DFT results

## Na1 O6 V1 W1 [#143], ion: Na, by: vacancy, directions: 1
r²SCAN (on a learned potential's structures, which DFT didn't relax again where its forces were small, with any size correction from that potential's own relaxations) results
migration barrier for Na by vacancies: 1.18 eV

## Cs1 P2 Pd2 [#63]
DFT (PBEsol) results
magnetic moment: 0.00 μB/atom